DFT results

Crystal; Case; Theory; Remark; log₁₀ of the forward rate constant kf (s⁻¹) at 200 °C; log₁₀ of the forward rate constant kf (s⁻¹) at 300 °C; log₁₀ of the forward rate constant kf (s⁻¹) at 400 °C
reaction Rh(C2H4)2(acac)* → Rh(C2H4)(acac)* + C2H4* on Rh(111) precovered with 10.2 Si per nm²; 1.57 nm² cell, acac: acetylacetonate; harmonic transition-state theory on RPBE//rev-vdW-DF2; "the surface itself rearranges; a bond is so stretched that an adsorbate may be little more than its pieces; an adsorbed state may be short-lived; no saddle was found on the path; may be too fast, as any rise to the separated fragments isn't counted; further bonds break past the saddle"; 13.0; 13.1; 13.1
reaction Ir(MeCp)(chd)* → Ir(MeCp)* + chd* on Ir(111) precovered with 1.2 (MeCp) per nm²; 1.61 nm² cell, chd: 1,3-cyclohexadiene; harmonic transition-state theory on r2SCAN+rVV10//rev-vdW-DF2; "the same calculation in rev-vdW-DF2 missed its lab check on clean surfaces' barriers; the path may rise further; only an estimate, as no saddle converged; may be too fast, as any rise to the separated fragments isn't counted"; 3.7; 5.2; 6.2